Simulation summary

At the HSE06 ΔSCF on r2SCAN geometries level, an In atom (with a share of the trapped electrons; neighbours O at 2.09, 2.11, 2.22 and 2.33 Å; nearest metal In at 2.86 Å; 2.14 Å from the defect) at an O vacancy (charge 0; the missing O was bonded to 3 In; nearest metals In at 1.9 Å, In at 2.1 Å, In at 2.4 Å, Ga at 3.3 Å and Ga at 3.6 Å) in low-density amorphous structure of InGaZnO₄ at 4.75 grams per cubic centimetre (remark: not checked against measurements; a learned potential made the glass) shows a XPS chemical shift ΔEb of the In 3d level relative to its mean in the defect-free film of -0.13 eV.